{"compound": "CuPt-ordered Ga2PAs", "system": "+2% equibiaxial strain in (0001)", "method": "GFN1-xTB (tight binding)", "lowest optical phonon at the zone centre (negative if imaginary) [cm⁻¹]": 59.36}